DFT results

Within DFT-r2SCAN, Ba$_{2}$LaRhO$_{6}$ (space group Fm$\bar{3}$m) is found to have a states at the Fermi level of 0.38 per eV per atom.

LaRhPdSnAs (space group P4/nmm) was studied in DFT-r2SCAN, where its calculated band gap with spin-orbit coupling equals 0.00 eV.

BaCo$_{4}$B$_{4}$ (space group P4$_{2}$/n) was studied in DFT-r2SCAN, where its volume equals 11.1 Å³/atom.

Within r2SCAN+U+rVV10, CuGa$_{2}$Cl$_{8}$ (space group P2$_{1}$/c) is found to have a mean spins with what they induce (Cu) of 1 μB.

Within r2SCAN+rVV10 shifted to the HSE06 gap, C$_{11}$H$_{11}$F$_{3}$O$_{4}$ (space group C2) is found to have a refractive index at 589 nm (at 28° from c) of 1.66, a refractive index at 589 nm (along b) of 1.67 and a refractive index at 589 nm (at 20° from a) of 1.74.

CdH$_{2}$Se$_{2}$O$_{8}$ (space group P2$_{1}$/c) was studied in DFT-r2SCAN, where its volume equals 13.6 Å³/atom.

Ra2Cu2NpS5 (space group C2/m) was studied in DFT-HSE06, where its calculated band gap equals 1.57 eV.

Within DFT-r2SCAN, MgHf2Ga9 (space group P4/mmm) is found to have a field gradient Vzz (Mg) of 0.56 ×10²¹ V/m², a field gradient's asymmetry (Mg) of 0.00, a quadrupole coupling size (Mg) of 2.68 MHz, a highest NQR line (Mg) of 0.804 MHz, a field gradient Vzz (Hf) of -0.59 ×10²¹ V/m² and a field gradient's asymmetry (Hf) of 0.00.

Within r2SCAN+rVV10, Ag$_{3}$InHfTe$_{4}$ (space group P$\bar{4}$3m) is found to have an electrons per atom (filled shells, Ag 4d) of 9.9, a band centre from the valence band top (filled shells, Ag 4d) of -3.87 eV, an electrons per atom (filled shells, In 5s) of 1.8, a band centre from the valence band top (filled shells, In 5s) of -3.13 eV, an electrons per atom (filled shells, In 5p) of 1.1 and an electrons per atom (filled shells, Hf 5d) of 3.0.

Ag$_{3}$Te$_{2}$Se$_{4}$ (space group C2/m) was studied in r2SCAN+rVV10, where its field gradient Vzz (Te) equals -48.0 ×10²¹ V/m² and its field gradient's asymmetry (Te) equals 0.46.

SrRu$_{2}$O$_{8}$ (space group R$\bar{3}$) was studied in DFT-r2SCAN, where its net magnetic moment equals 0.18 μB/atom.

Pb$_{2}$(CN$_{2}$)Br$_{2}$ (space group C2/m) was studied in r2SCAN+rVV10, where its calculated least direct gap equals 2.70 eV and its calculated band gap with spin-orbit coupling equals 2.28 eV.

MgScInCl6 (space group P-31c) was studied in r2SCAN+rVV10, where its nearest neighbours (Sc–Cl) equals 2.49 Å, its nearest neighbours (Mg–Cl) equals 2.50 Å and its nearest neighbours (In–Cl) equals 3.12 Å.

Within r2SCAN+U+rVV10, alpha-FeC$_{2}$O$_{4}$·2H$_{2}$O is found to have an electrons per atom (filled shells, Fe 3d) of 6.2, a band centre from the valence band top (filled shells, Fe 3d) of -3.09 eV, an electrons per atom (filled shells, H 1s) of 0.4, a band centre from the valence band top (filled shells, H 1s) of -8.80 eV, an electrons per atom (filled shells, C 2p) of 1.5 and a band centre from the valence band top (filled shells, C 2p) of -7.00 eV.

Within DFT-r2SCAN, La$_{2}$YNi (space group Pnma) is found to have a plasma frequency of 1.92 eV, a rms Fermi velocity of 1.90 ×10⁵ m/s, a resistivity times mean free path of 27.4 ×10⁻¹⁶ Ω m², a lowest plasma frequency of 1.85 eV, a highest plasma frequency of 2.02 eV and a resistivity times mean free path along best axis of 24.1 ×10⁻¹⁶ Ω m².

Within DFT-r2SCAN, LuNiBC (space group P4/nmm) is found to have a shear modulus of 106 GPa, a Young's modulus of 264 GPa, a Poisson ratio of 0.25, a density of 9.38 g/cm³, a hydrostatic bulk modulus of 178 GPa and a universal anisotropy index of 0.21.

Ni$_{5}$PtSe$_{8}$ (space group F$\bar{4}$3m) was studied in DFT-r2SCAN, where its states at the Fermi level equals 0.47 per eV per atom.

Fe3PtN (space group Pm-3m) was studied in DFT-r2SCAN (remark: metallic, and in good metals electrons carry most of the heat), where its electronic thermal conductivity by Wiedemann Franz at 300 K (PBEsol) equals 32 W/(m K), its bulk over shear modulus equals 2.98, its longitudinal sound speed equals 5.35 km/s, its transverse sound speed equals 2.58 km/s, its mean sound speed equals 2.90 km/s, its Debye temperature equals 383 K and its minimum lattice thermal conductivity equals 1.2 W/(m K).

TaNi$_{5}$Cu$_{2}$ (space group I4/mmm) was studied in DFT-r2SCAN, where its formation energy equals -0.15 eV/atom.

Within DFT-r2SCAN, NiPdB (space group P2$_{1}$/m) is found to have an interband ε2 (3 eV) of 14 and an interband ε2 (5 eV) of 6.5.

Within r2SCAN+rVV10 shifted to the HSE06 gap, C$_{10}$H$_{9}$BrN$_{4}$OS (space group P$\bar{1}$) is found to have an onset of direct absorption at 1 per μm of 3.27 eV, a calculated onset above band gap of 0.07 eV, an onset of direct absorption at 10 per μm of 3.29 eV, a direct absorption at 589 nm of 0.00 per μm and an efficiency of an ideal solar cell 0.5 μm thick by direct absorption of 2.4 %.

Within r2SCAN+rVV10, TlLuGeS$_{3}$ (space group P2$_{1}$/m) is found to have a distance to the next valence band of 0.64 eV.

Within DFT-r2SCAN, RhIrPd$_{2}$ (space group R3m) is found to have a formation energy of 0.06 eV/atom.

WPd5Au4 (space group P4/mmm) was studied in DFT-r2SCAN, where its shear modulus equals 54.4 GPa, its Young's modulus equals 149 GPa, its Poisson ratio equals 0.37, its density equals 15.7 g/cm³, its hydrostatic bulk modulus equals 184 GPa and its universal anisotropy index equals 0.74.